Simulation summary

formula; space group; system; method; remark; result
enargite-type Cu3PS4; -; -; r2SCAN+D4; -; "relative permittivity εr (electronic contribution, averaged over directions) 8.653; static refractive index n(0) averaged over directions 2.942"
Sr2HfSe4; Pbam; on the lattice of Sr2HfS4; r²SCAN; doubtful; "relative permittivity εr (electronic contribution, averaged over directions) 6.777; static refractive index n(0) averaged over directions 2.603"
BaSrS2O8; P-3m1; -; r2SCAN+D3(BJ)-ATM; -; "relative permittivity εr (electronic contribution, averaged over directions) 2.368; static refractive index n(0) averaged over directions 1.539; linear birefringence (e-ray index minus o-ray index) -0.009"
CdLuNO; Pmma; -; r2SCAN+D4; doubtful; "relative permittivity εr (electronic contribution, averaged over directions) 5.588; static refractive index n(0) averaged over directions 2.364"
ordered In0.5Al0.25Ga0.25Se; P1; -; r²SCAN; doubtful: this method may have relaxed the cell to another structure than the given one; relative permittivity εr (electronic contribution, averaged over directions) 8.634
Cs2PdSe2; Immm; -; GGA-PBEsol; doubtful; "relative permittivity εr (electronic contribution, averaged over directions) 6.692; static refractive index n(0) averaged over directions 2.587"
Mg4Se3Te; Cm; +1% uniaxial strain along [010], other dimensions held; PBEsol+D3(BJ)-ATM; -; "relative permittivity εr (electronic contribution, averaged over directions) 5.027; static refractive index n(0) averaged over directions 2.242"
CaBiO3; R3; -; AM05; -; "relative permittivity εr (electronic contribution, averaged over directions) 5.092; static refractive index n(0) averaged over directions 2.257; linear birefringence (e-ray index minus o-ray index) -0.013"
AgAlSeS; I2_12_12_1; -; GGA-PBEsol; -; "relative permittivity εr (electronic contribution, averaged over directions) 6.713; static refractive index n(0) averaged over directions 2.591"
ScTlGeCl6; P312; -; r²SCAN; -; "relative permittivity εr (electronic contribution, averaged over directions) 3.595; static refractive index n(0) averaged over directions 1.896; linear birefringence (e-ray index minus o-ray index) -0.141"
ordered Ba0.5Sr0.5SnN2; I-4; -0.5% uniaxial strain along [110]; GGA-PBEsol; doubtful; "relative permittivity εr (electronic contribution, averaged over directions) 6.803; static refractive index n(0) averaged over directions 2.608"
Ba3Lu4O9; R32; +2% biaxial strain in the (0001) plane, other dimensions held; r2SCAN+D3(BJ); -; "relative permittivity εr (electronic contribution, averaged over directions) 3.979; static refractive index n(0) averaged over directions 1.995; linear birefringence (e-ray index minus o-ray index) 0.033"
ordered ZnSe0.6S0.2Te0.2; Cm; +2% biaxial strain in the (001) plane, other dimensions held; GGA-PBEsol; doubtful; "relative permittivity εr (electronic contribution, averaged over directions) 7.701; static refractive index n(0) averaged over directions 2.775"
ordered In0.75Al0.25P; I-42m; -2.4% biaxial strain in the (100) plane; GGA-PBEsol; doubtful; "relative permittivity εr (electronic contribution, averaged over directions) 10.19; static refractive index n(0) averaged over directions 3.192"
Cu2CdSiTeS3; Cm; -; GGA-PBEsol; doubtful; "relative permittivity εr (electronic contribution, averaged over directions) 9.255; static refractive index n(0) averaged over directions 3.042"
ordered NaLi2As0.5Sb0.5; Pmm2; -; GGA-PBEsol; doubtful; "relative permittivity εr (electronic contribution, averaged over directions) 8.662; mean κ_lat (T = 300 K) 1.236 W/m·K; mean κ_lat of the monoisotopic crystal at T = 300 K 1.240 W/m·K; static refractive index n(0) averaged over directions 2.943"